At the DD-PBE0 on HSE06 geometries level, Al on Hf's site next to a vacancy of O in monoclinic HfO2 [P21/c] (charge +2, spin 1/2, on the O site with 3 Hf at a mean 2.08 Å, about C1 symmetry, nucleus: O with 1 Al at 1.86 Å and 1 Hf at 2.13 Å, with the most spin) shows an a_iso(¹⁷O) of -50.1 MHz, an electron–nuclear dipolar coupling constant T for ¹⁷O (A∥ = A_iso + 2T) of -122 MHz, a nuclear quadrupole coupling constant of ¹⁷O of -12.3 MHz and an atomic spin population (Voronoi partitioning) of 0.796 electrons.